DFT results

DFT-r2SCAN predicts that Cs2UAs2O9 (space group Pmmn) has an energy offset between the first and second valence bands of 0.00 eV.